{"formula": "SnSi2O6", "sg": "C222", "xc": "DFT (PBEsol)", "formation energy [eV/atom]": -2.31}
{"formula": "Ga6AlSb2As5", "sg": "Cm", "xc": "PET-OMAD-S (machine-learned potential)", "formation energy [eV/atom]": -0.25}
{"formula": "VNbSe4", "case": "sheet", "xc": "DFT-LDA", "formation energy [eV/atom]": -0.74}
{"formula": "RbNaBeF4", "sg": "P6_3", "xc": "DFT (PBEsol)", "formation energy [eV/atom]": -2.99}
{"formula": "ZrCdH3", "sg": "Cmcm", "xc": "DFT (PBEsol)", "formation energy [eV/atom]": -0.18}
{"formula": "IrRhAl2", "sg": "P4/mmm", "xc": "PET-OMat-S (machine-learned potential)", "formation energy [eV/atom]": -1.02}
{"formula": "Hf3Nb3CN5", "sg": "P3m1", "xc": "PET-OMat-S (machine-learned potential)", "formation energy [eV/atom]": -1.30}
{"formula": "Ta3Se2", "sg": "Aem2", "xc": "DFT (PBE)", "formation energy [eV/atom]": -0.54}
{"formula": "Pb3ZnS2Se2", "sg": "P3m1", "xc": "DFT (PBEsol)", "formation energy [eV/atom]": -0.39}
{"formula": "Zr3S2Se4", "sg": "P-3m1", "xc": "PET-OMAD-S (machine-learned potential)", "remark": "doubtful: it includes the strain energy of another functional's geometry", "formation energy [eV/atom]": -1.43}
{"formula": "rock-salt germanium carbide", "xc": "LAK", "remark": "doubtful: it includes the strain energy of another functional's geometry", "formation energy [eV/atom]": 1.39}
{"formula": "TaPtTe4", "sg": "P2/m", "xc": "DFT-LDA", "remark": "doubtful: it includes the strain energy of another functional's geometry", "formation energy [eV/atom]": -0.15}
{"formula": "AlAgSTe", "sg": "Pmm2", "xc": "PET-OMat-S+D3(BJ) (machine-learned potential)", "formation energy [eV/atom]": -0.32}
{"formula": "SnPt2S6", "sg": "P-31m", "xc": "PBE+D3(BJ)", "formation energy [eV/atom]": -0.49}
{"formula": "disodium disilicate (Na2Si2O5)", "sg": "Ccc2", "experimental value": "Na2Si2O5 (β, P21/c): formation enthalpy = -589.8 kcal/mol (298 K, form stable up to 951 K)", "xc": "SevenNet-0+D3(BJ) (machine-learned potential)", "formation energy [eV/atom]": -2.59}
{"formula": "Fe6SnPb2Si3", "sg": "P3m1", "xc": "DFT (PBEsol)", "formation energy [eV/atom]": -0.04}